Calculated properties

We ran DFT (r2SCAN) on K$_5$UO$_6$ [C2/m, No. 12] and found that its closest U–O contact distance is 2.05 Å and its closest K–O contact distance is 2.64 Å.

When the 193Ir Mössbauer spectrum of SrIrIn3Ga [Pmma] is calculated with DFT (r2SCAN), the Mössbauer quadrupole splitting of iridium is -0.51 mm/s, the V$_{zz}$(Ir) is -2.99 ×10²¹ V/m² and the Ir-site field-gradient asymmetry parameter is 0.81.

We ran DFT (r2SCAN) on alpha-As (remark: it relaxed far from the starting structure) and found that its G$_{iso}$ is 13.6 GPa and its stiffness matrix element C11 is 115 GPa. In experiments on it, the C11 is 130 GPa (trigonal, single crystal, 298 K).

When YCuOSe [P4/nmm, No. 129] is calculated with GW (G0W0@r2SCAN), the calculated E$_g$ (direct) is 2.58 eV, the bandgap calculated with spin–orbit coupling (SOC) is 2.53 eV and the calculated spin-orbit-corrected direct band-gap energy is 2.53 eV. In experiments on YCuOSe (P4/nmm), the optical gap is 2.58 eV (tetragonal, powder, direct, diffuse reflection) and the optical gap is 2.58 eV (polycrystal, bulk).

When LiTl2AuTe2 [Ibam] is calculated with r2SCAN+rVV10, the V$_{zz}$(Au) is -2.87 ×10²¹ V/m², the Au-site field-gradient asymmetry parameter is 0.41, the absolute value of eQV_zz/h at the gold nucleus is 38.0 MHz and the highest-frequency Au NQR line is 19.5 MHz.

We ran DFT (r2SCAN) on the Mössbauer signal from 193Ir nuclei in CaLaIrGe$_2$ [C2/m, No. 12] and found that its Mössbauer quadrupole splitting of iridium is 2.61 mm/s, its V$_{zz}$(Ir) is 16.9 ×10²¹ V/m² and its Ir-site field-gradient asymmetry parameter is 0.02.

When tetragonal MgSiAs$_2$(001) on a tetragonal AlGaAs$_2$(001) [zincblende (100)] substrate, lattice match 3 is calculated with r2SCAN+rVV10 with dielectric-dependent hybrid r2SCAN band edges (remark: not checked against measurements), the band offset VBM(film) − VBM(substrate) is -0.14 eV and the band offset CBM(film) − CBM(substrate) is -0.02 eV.

When the 197Au Mössbauer spectrum of Pd2AgAu3In3 [P-62m] is calculated with DFT (r2SCAN), the Mössbauer quadrupole splitting of gold is 0.37 mm/s, the V$_{zz}$(Au) is 3.40 ×10²¹ V/m² and the Au-site field-gradient asymmetry parameter is 0.35.